Computed values

harmonic transition-state theory on RPBE//rev-vdW-DF2 predicts that the reaction Cu(hfac)(cod)* → Cu(cod)* + hfac* on Al-terminated θ-CuAl2(001) precovered with 21.9 Cu per nm² (1.83 nm² cell, cod: 1,5-cyclooctadiene, hfac: hexafluoroacetylacetonate) (remark: the surface itself rearranges; the layer rearranges into a lower form than its reference; an adsorbed state may be short-lived; it may split as it lands; the saddle has no imaginary mode on a rigid slab; counts from the reactant's rearranged layer; the layer is metastable; an earlier saddle may be higher; may be too fast, as any rise to the separated fragments isn't counted; the reactant is unbound in this method, so this means little) has a log10 of the forward rate constant in s⁻¹ (200 °C) of 9.4, a log10 of the forward rate constant in s⁻¹ (300 °C) of 9.9 and a log10 of the forward rate constant in s⁻¹ (400 °C) of 10.2.

DFT (PBEsol) predicts that the band of the C-C stretch of CH3 bonded to C (mixed with the rock of CH3 bonded to C; the 2nd highest in wavenumber of 3 such; one mode per cell) at the reacting site after the step Si-H* + Mo(NtBu)2(NMe2)2 → Si-Mo(NtBu)2(NMe2)* + HNMe2 on H-passivated Si(100)-2×1 surface made up of H–Si–Si–H dimers (1.2 nm² cell) (remark: not checked against measurements; the product may have lower forms; rough, from few k-points) has an infrared intensity (per cell, summed over both in-plane directions) of 1.2 km/mol.